Simulation summary

r2SCAN meta-GGA gives a neutral Ge interstitial in CaPdRuGe2 (I-4m2) (25-atom cell) a density of electronic states g(E) within roughly 0.4 eV on either side of the Fermi level of 0.432 states/eV per atom.

rMS-RPBEl gives TaNbWAl₉ (Fmm2, no. 42) a density of electronic states g(E) within roughly 0.4 eV on either side of the Fermi level of 0.316 states/eV per atom.

HSE06 hybrid DFT gives a neutral vacancy on the Mo sublattice (site 3 of 3) in NbMo₇ (R3̄m, no. 166) (32-atom host supercell) a density of electronic states g(E) within roughly 0.4 eV on either side of the Fermi level of 0.475 states/eV per atom.

DFT (PBEsol) predicts that Hf replacing Al in Fe₃Al (Fm3̄m, no. 225) (substituted fraction x = 1/8) has a density of electronic states g(E) within roughly 0.4 eV on either side of the Fermi level of 1.011 states/eV per atom, a spin polarization near the Fermi level of -19.15 %, a net spin magnetization integrated over the cell of 45.29 μ_B and a maximum site-projected spin moment of 2.353 μ_B.

r2SCAN+SOC predicts that Hf₃TiC₂S₂ (P3m1, no. 156) has a density of electronic states g(E) within roughly 0.4 eV on either side of the Fermi level of 0.232 states/eV per atom.

r2SCAN meta-GGA predicts that Sn replacing Co in Co₈PdS₈ (I4/mmm, no. 139) (substituted fraction x = 1/16) has a density of electronic states g(E) within roughly 0.4 eV on either side of the Fermi level of 0.624 states/eV per atom.

DFT (PBEsol) predicts that In replacing Si in PtPdSi (P4/nmm, no. 129) (substituted fraction x = 1/8) has a density of electronic states g(E) within roughly 0.4 eV on either side of the Fermi level of 0.154 states/eV per atom.

AM05 predicts that a neutral vacancy on the Sr sublattice in Sr₂CaZn₉ (C2/m, no. 12) (36-atom host supercell) has a density of electronic states g(E) within roughly 0.4 eV on either side of the Fermi level of 0.473 states/eV per atom.